First-principles data

* reaction Ru(dmpd)2* + H* → Ru(dmpd)* + Hdmpd* on Ru(0001), Hdmpd: 2,4-dimethyl-1,3-pentadiene, dmpd: 2,4-dimethylpentadienyl: r²SCAN+rVV10//rev-vdW-DF2 (remark: the same calculation in rev-vdW-DF2 missed its lab check; the saddle is only one stage's, and another may be higher; DFT didn't follow the whole path) activation barrier from the separately adsorbed reactants 0.94 eV
* the reaction Ir(acac)(CO)2* + O* → Ir(acac)(CO)* + CO2* on Ir(111), acac: acetylacetonate: r²SCAN+rVV10//rev-vdW-DF2 (remark: the same calculation in rev-vdW-DF2 missed its lab check; the saddle is only one stage's, and another may be higher; DFT didn't follow the whole path) activation barrier from the separately adsorbed reactants 1.59 eV
* surface step NiCl₂* + SiH₃* → NiCl* + SiH₃Cl* on the Ni/Si-terminated (111) face of NiSi: RPBE//rev-vdW-DF2 (remark: a lower minimum lies just before the saddle; further bonds break past the saddle) activation barrier from the separately adsorbed reactants 0.44 eV
* reaction step from MoO₂F₂* and SiH₃* to MoO₂F* and SiH₃F* on the Mo(110) facet: RPBE//rev-vdW-DF2 (remark: only an estimate, as no saddle converged) activation barrier from the separately adsorbed reactants 0.72 eV
* the reaction CH3C(O)CHCHCHCH* + O* → CH2C(O)CHCHCHCH* + OH* on Rh(111): r²SCAN+rVV10//rev-vdW-DF2 (remark: the same calculation in rev-vdW-DF2 missed its lab check; the barrier may be too low, as DFT didn't follow the whole path; the slab's lower magnetic state isn't used) activation barrier from the separately adsorbed reactants 1.12 eV
* reaction Ti(CH3CH(CH2)CH3)F3* + H* → TiF3* + CH3CH(CH3)CH3* on Al-terminated γ-TiAl(110): r²SCAN+rVV10//rev-vdW-DF2 (remark: the same calculation in rev-vdW-DF2 missed its lab check; a much lower path may exist; the slab's lower magnetic state isn't used) activation barrier from the separately adsorbed reactants 1.35 eV
* reaction Cu(acac)* + H* → Cu* + Hacac* on Cu(111), Hacac: acetylacetone (enol), acac: acetylacetonate: rev-vdW-DF2 (remark: this method missed its lab check; the saddle is only one stage's, and another may be higher; DFT didn't follow the whole path) activation barrier from the separately adsorbed reactants 0.97 eV